First-principles data

Compound  Space group  Case  Functional  Remark  Result
rhombohedral CSbTi2  R-3m, #166  -  GGA-PBEsol  -  directionally averaged resistivity–mean free path product 8.254 10⁻¹⁶ Ω m²; in-plane ρλ product 6.654 10⁻¹⁶ Ω m²; ρλ product along [001] 15.90 10⁻¹⁶ Ω m²; ν_VRH 0.363; polycrystalline P-wave velocity 5.536 km s⁻¹; v_t (polycrystal) 2.569 km s⁻¹
tetragonal CoPtSi4  P4/mmm, #123  at p = 3 GPa  PBEsol+DMFT  -  long-time d-shell moment in the paramagnet (maximum over sites) 0.000 Bohr magnetons; maximum equal-time d-shell moment 1.276 Bohr magnetons; quasiparticle mass renormalisation 1.041
monoclinic AuBa2CuO4  C2/m, #12  -  HSE  -  bulk modulus B 80 GPa
cubic PPtRu  F-43m, #216  -  SevenNet-l3i5 (machine-learned potential)  -  formation enthalpy -0.35 eV/atom
tetragonal NNbO2Sr  P4mm, #99  -  GGA-PBEsol  without LO-TO splitting  highest optical phonon frequency at Γ 782 cm⁻¹
Au2InCuSb2  R3m  -  GGA-PBEsol  -  formation enthalpy 0.01 eV/atom
cubic Ba2S6SnTi  Fm-3m, #225  -  MACE-MPA-0 (machine-learned potential)  -  volume 24.0 Å^3/atom
rhombohedral ordered In0.25Ga0.25Sc0.5N  R3m, #160  in the unit cell of InGaAl2N4  GGA-PBEsol  -  computed VBM–CBM gap 1.77 eV
tetragonal Ag4BC  P4/mmm, #123  -  r²SCAN  -  volume 14.6 Å^3/atom
1T-silicon ditelluride  -  -  HSE06+D3(BJ)  -  lowest optical phonon frequency at Γ (imaginary shown as negative) 89.77 cm⁻¹
In2Al2AsSb3  Pmm2  -  HSE  -  formation enthalpy -0.29 eV/atom
cubic Cu2PbY  Fm-3m, #225  -  LDA  -  C44 43.98 GPa; ν_VRH 0.339; polycrystalline P-wave velocity 3.764 km s⁻¹; v_t (polycrystal) 1.856 km s⁻¹; Debye temperature derived from elastic moduli 238.2 K
tetragonal Ni4W  I4/mmm, #139  -  MACE-MPA-0 (machine-learned potential)  -  C44 135.2 GPa; ν_VRH 0.355; polycrystalline P-wave velocity 5.067 km s⁻¹; v_t (polycrystal) 2.401 km s⁻¹; Debye temperature derived from elastic moduli 352.4 K
tetragonal InTi  P4/mmm, #123  -  HSE  -  volume 18.9 Å^3/atom
tetragonal AgCaCuSi2  I-4m2, #119  -  HSE  -  density of states N(E) averaged over approximately E_F ± 0.2 eV 0.241 states/eV per atom
CaRu2Zn2B  P4/mmm  -  LDA  -  density of states N(E) averaged over approximately E_F ± 0.2 eV 0.669 states/eV per atom